Calculations on ThHg₂ (space group P6₃/mmc, hexagonal) with optB86b-vdW yield a calculated E_gap of 0.00 eV.
With r²SCAN, we obtain for a (110)-oriented surface of La₃YO₆ (space group Ia-3, cubic) a surface energy γ of 0.96 J m-2.
With DD-RSH-CAM with spin-orbit coupling, we obtain for Cs2SiAs2 (space group Ibam) a calculated E_g^dir − E_g (DD-RSH-CAM) of 0.39 eV.
Calculations on LaFeAl4 (space group Pmma) with r²SCAN yield a shear modulus of 58 GPa and an elastic modulus (E) of 141 GPa.